Computed values

DD-r2SCANH run on PH4I (space group P4/nmm), Ge substituting for P, 1 in 8 finished: calculated highest occupied to lowest unoccupied eigenvalue gap = 0.000 eV, total magnetization of the cell = 1 μB, maximum atom-resolved spin moment = 0.094 μB
r2SCAN+rVV10 run on ordered Cs0.5K1.5MgPb (space group No. 6), Sc_Mg defect, 1 out of 8 finished: calculated highest occupied to lowest unoccupied eigenvalue gap = 0.000 eV
LC-ωPBE run on delafossite ScCuO2 (space group No. 166), As_O defect, 3.85% As doping finished: calculated highest occupied to lowest unoccupied eigenvalue gap = 6.019 eV, total magnetization of the cell = 1 μB, maximum atom-resolved spin moment = 0.299 μB
optPBE-vdW run on ordered GaP0.5Sb0.5 (space group No. 1) finished: calculated highest occupied to lowest unoccupied eigenvalue gap = 0.070 eV
DFT (PBEsol) run on Sr3Al2Ge4 (space group No. 12) finished: calculated highest occupied to lowest unoccupied eigenvalue gap = 0.000 eV
GAM run on RbCrCl3 (space group No. 2), Cl_i× defect, periodic cell with 30 atoms (remark: not the ground state) finished: calculated highest occupied to lowest unoccupied eigenvalue gap = 0.020 eV
DFT (PBEsol) run on CdSnPAs (space group No. 1), As_Cd× defect, periodic cell with 32 atoms finished: calculated highest occupied to lowest unoccupied eigenvalue gap = 0.000 eV
M08-SO run on GaAl6P4As3 (space group No. 160), H_i× defect, periodic cell with 42 atoms finished: calculated highest occupied to lowest unoccupied eigenvalue gap = 0.000 eV
HSE06 hybrid DFT run on LiLa2FeO6 (space group No. 148), Fe_Li× defect, periodic cell with 40 atoms (remark: not the ground state) finished: calculated highest occupied to lowest unoccupied eigenvalue gap = 1.206 eV, total magnetization of the cell = 17 μB, maximum atom-resolved spin moment = 3.300 μB
r2SCAN meta-GGA run on Cd2Hg2SeTe3 (space group Pm), Br substituting for Se, 16.7% Br finished: calculated highest occupied to lowest unoccupied eigenvalue gap = 0.000 eV
GAM run on stannite-type Cu2HgSiTe4, Pd_Cu defect, 1 out of 8 finished: calculated highest occupied to lowest unoccupied eigenvalue gap = 0.000 eV
DD-PBE0 run on silver tantalate (space group No. 167), Zr_Ta defect, 1 out of 8 finished: calculated highest occupied to lowest unoccupied eigenvalue gap = 0.000 eV, maximum atom-resolved spin moment = 0.063 μB